Simulation summary

Ag incorporated on the Zn sublattice (Ag_Zn) (site 1 of 2) in rhombohedral Zn2HfSnO6 (space group R3, no. 146) (25% Ag) was studied in DFT (PBEsol), where its computed largest energy gap near the Fermi level equals 1.600 eV and its computed gap between the highest occupied and lowest unoccupied levels equals 0.000 eV.